Y,Ge-codoped polar orthorhombic (Pca2_1) Hf0.5Zr0.5O2 with Y on 6.25% and Ge on 3.12% of the cation sites and compensating vacancies on 1.56% of the O sites, no applied stress, random alloy modelled by one Zr15Hf14Y2GeO63 SQS, single-domain, axis convention: 1 the longest axis, 3 parallel to P on the fluorite-referenced branch by HSE (remark: not checked against measurements; functionals disagree widely) → piezoelectric constant e33 -0.81 C/m²
wurtzite-structure AlN with 33.3% of its cation sites occupied by Gd, (0001) thin film under 0% biaxial strain, one quasirandom Al32Gd16N48 supercell, monodomain state by GGA-PBEsol (remark: not checked against measurements) → piezoelectric constant e33 1.93 C/m², piezoelectric constant e31 -0.77 C/m², piezoelectric constant e15 -0.45 C/m², piezoelectric constant e31,f of a clamped film -1.80 C/m²
wurtzite-structure AlN with 8.33% of its cation sites occupied by In, zero stress, single Al44In4N48 SQS, monodomain state by r2SCAN+rVV10 (remark: not checked against measurements) → piezoelectric constant e33 1.44 C/m², piezoelectric constant e31 -0.60 C/m², piezoelectric constant e15 -0.34 C/m², piezoelectric constant e31,f of a clamped film -1.01 C/m²
N-substituted o-HfO2 (Pca2₁, polar) with N on 3.12% of anion sites and compensating vacancies on 1.56% of O sites, (001) film, biaxial misfit strain +2%, Hf32O61N2 computational cell, one domain, axis 1 longest, P defined relative to fluorite and pointing along axis 3 by r²SCAN (remark: not checked against measurements) → piezoelectric constant e33 -1.70 C/m², piezoelectric constant e31 -3.05 C/m², piezoelectric constant e32 -1.68 C/m², piezoelectric constant e15 -0.58 C/m², piezoelectric constant e24 0.40 C/m²
wurtzite-structure Al0.75Sc0.25N with 8.33% of its cation sites occupied by Ga, (0001) thin film under +3% biaxial strain, one quasirandom Al32Sc12Ga4N48 supercell, monodomain state by r2SCAN+rVV10 (remark: not checked against measurements) → piezoelectric constant e33 3.05 C/m², piezoelectric constant e31 -0.59 C/m², piezoelectric constant e15 -0.09 C/m², piezoelectric constant e31,f of a clamped film -2.62 C/m²
Li and In co-doped wurtzite ZnO (25% and 25% of cation sites, respectively), zero stress, single Zn24Li12In12O48 SQS, monodomain state by r2SCAN+rVV10 (remark: not checked against measurements) → piezoelectric constant e33 1.95 C/m², piezoelectric constant e31 -0.72 C/m², piezoelectric constant e15 -0.54 C/m², piezoelectric constant e31,f of a clamped film -2.33 C/m²
wurtzite-structure GaN with 8.33% of its cation sites occupied by In, (0001) thin film under 0% biaxial strain, one quasirandom Ga44In4N48 supercell, monodomain state by r²SCAN (remark: not checked against measurements) → piezoelectric constant e33 0.78 C/m², piezoelectric constant e31 -0.43 C/m², piezoelectric constant e15 -0.30 C/m², piezoelectric constant e31,f of a clamped film -0.62 C/m²
polar orthorhombic (Pca21) HfO2 with Sc on 6.25% of the cation sites and compensating vacancies on 1.56% of the O sites, (111) layer strained biaxially by +2%, random alloy modelled by a single Hf30Sc2O63 SQS, no domain walls, long axis as 1 and polarization direction as 3, fluorite taken as the nonpolar reference by r²SCAN (remark: not checked against measurements) → piezoelectric constant e33 -1.35 C/m², piezoelectric constant e31 -3.00 C/m², piezoelectric constant e32 -1.77 C/m², piezoelectric constant e15 -0.50 C/m², piezoelectric constant e24 0.59 C/m²